Computed values

## Si(111) whose top-layer Si atoms each carry one H, etch step (*Si)3SiH + H2O(g) → (*Si)3Si(OH) + H2(g) (H2O replacing H), cell area 1.15 nm²
ωB97M-V//r2SCAN+rVV10 with a CCSD(T) cluster correction results
remark: r2SCAN+rVV10 missed its lab check on barriers
activation barrier (from the adsorbed state): 1.79 eV
transition-state energy (relative to the separated reactants): 1.69 eV
reverse barrier (from the adsorbed products): 2.26 eV
overall barrier (largest rise from any state to a later one, desorption included): 1.79 eV

## α-cristobalite SiO2(101) with a surface NH2 density of 4.9 nm⁻², reaction N-H* + SiMe3(NMe2) → N-SiMe3* + HNMe2 (SiMe3(NMe2) = (dimethylamino)trimethylsilane), supercell area of 1.63 nm²
ωB97M-V//r2SCAN+rVV10 results
remark: r2SCAN+rVV10 missed its lab check on barriers; the slab has a lower form; the surface is metastable, as it has a lower form
activation barrier (from the adsorbed state): 1.37 eV
transition-state energy (relative to the separated reactants): 0.69 eV

## Si0.5Ge0.5(100), with OH on each dimer's Si and H on its Ge, on alternate sides of the row, reaction Ge-H* + aniline → Ge-NHPh* + H2, supercell area of 1.22 nm²
HSE06-D3(BJ)//r2SCAN+rVV10 results
remark: r2SCAN+rVV10 missed its lab check on barriers; one random arrangement of the alloy
activation barrier (from the adsorbed state): 1.75 eV
transition-state energy (relative to the separated reactants): 0.92 eV

## slab of Ge(111) whose top-layer atoms are each capped with one H, etch step (*Ge)3GeH + HF(g) + HF(g) → (*Ge)3GeF + HF(g) + H2(g) (HF replacing H, with a second HF as the proton's relay), in-plane cell area of 1.25 nm²
rev-vdW-DF2//r2SCAN+rVV10 results
remark: r2SCAN+rVV10 missed its lab check on barriers
activation barrier (from the adsorbed state): 1.02 eV
transition-state energy (relative to the separated reactants): 0.53 eV
reverse barrier (from the adsorbed products): 1.42 eV